* Ag3Na3Sb2 (space group R-3m): DFT (PBEsol) median of the optical transition energies 1.794 eV
* GeHfO3 (space group Pm-3m): DFT (PBEsol) (remark: doubtful: two programs disagree under PBEsol) median of the optical transition energies 4.369 eV
* hafnium oxide (HfO2) (space group Pa-3): DFT (r2SCAN) median of the optical transition energies 9.346 eV
* Ga4AlP5 (space group I-4m2), at 4.5 GPa: DFT (PBEsol) median of the optical transition energies 4.620 eV